| formula | symmetry | case | theory | remark | formation energy [eV] |
|---|---|---|---|---|---|
| Ge1 In1 Pd4 Pt1 | P4/mmm | point defect In_{Pd} (q = 0), supercell size: 28 atoms, reference: pure elements | PET-OMat-S (machine-learned potential) | - | 0.59 |
| Ga2 Ge3 N8 Zn3 | P-4 | point defect Va_{Ga} (q = 0) (site 1 of 2), supercell size: 32 atoms, reference: pure elements | PET-OMat-S+D3(BJ) (machine-learned potential) | - | 7.28 |
| In1 Te8 Zr4 | R-3m | point defect C_{i} (q = 0), supercell size: 26 atoms, reference: pure elements | optB88-vdW | doubtful: it includes the strain energy of another functional's geometry | 1.50 |
| Cs3 H5 Pd1 | P4/mbm | point defect Va_{H} (q = 0) (1-fold site), supercell size: 36 atoms, reference: pure elements | hybrid DFT (HSE06) | doubtful: it includes the strain energy of another functional's geometry | 1.14 |
| Ga2 Hf6 Zn1 | P-62m | point defect Ga_{Hf} (q = 0) (4-fold site), supercell size: 27 atoms, reference: pure elements | PET-OMat-S (machine-learned potential) | doubtful: it relaxed to a cell whose proportions differ from the given one's by over 8% | -0.12 |
| Ti2Mo2S5Se3 | P3m1 | neutral Mo vacancy (next to 3 S and 3 Se), 36-atom cell, from the pure elements | rev-vdW-DF2 | - | 5.57 |
| Sc4Ag2ZnAl | R-3m | neutral Al-on-Sc antisite (8-fold site), 32-atom cell, from the pure elements | DFT-PBEsol | - | 0.39 |
| Al1 Ge1 La1 O5 | C2/c | point defect Va_{La} (q = 0), supercell size: 32 atoms, reference: pure elements | r²SCAN+rVV10 | - | 13.68 |
| ZrTiW2Si8 | C222 | neutral Si vacancy (next to 5 Si, 2 Ti, 2 W and 1 Zr), 24-atom cell, from the pure elements | r²SCAN-L | doubtful: it includes the strain energy of another functional's geometry | 1.21 |
| Mg3 Y2 | P4/mmm | point defect Va_{Y} (q = 0) (8-fold site), Y-rich limit, 40-atom supercell | OFR2 | doubtful: it includes the strain energy of another functional's geometry | 1.90 |
| Ag4 Ba2 Ga1 Zn3 | P-4m2 | point defect Va_{Ag} (q = 0) (site 1 of 3), supercell size: 30 atoms, reference: pure elements | PET-OMAD-S (machine-learned potential) | - | 0.56 |
| Au1 Ca4 Zn1 | P4/mmm | point defect Va_{Au} (q = 0), supercell size: 24 atoms, reference: pure elements | r²SCAN+D3(BJ) | - | 1.95 |
| Nb2Ru3Ni3Al4 | P1 | neutral Ru-on-Ni antisite (site 2 of 3), 36-atom cell, from the pure elements | r²SCAN+rVV10 | - | -0.51 |
| As2 Cl2 Hg3 | P-1 | point defect Va_{As} (q = 0), supercell size: 35 atoms, reference: pure elements | OFR2 | doubtful: it includes the strain energy of another functional's geometry | 1.14 |
| Al7 Ga1 Sb8 | P1 | point defect Va_{Al} (q = 0) (site 2 of 7), supercell size: 48 atoms, reference: pure elements | DFT (r2SCAN) | doubtful | 3.13 |
| Ga4 S1 Se3 | Pmn2_1 | point defect H_{i} (q = 0), supercell size: 32 atoms, reference: pure elements | HSE06+D3(BJ) | doubtful: it includes the strain energy of another functional's geometry | 1.79 |